Simulation summary

Calculations on Mg2Cd2ZnHgTe6 in P1 (C2 order with 75% unlike pairs) with PET-OMAD-S (machine-learned potential) yield an energy relative to the C2 ordering with 50% unlike pairs of 0.552 meV per atom.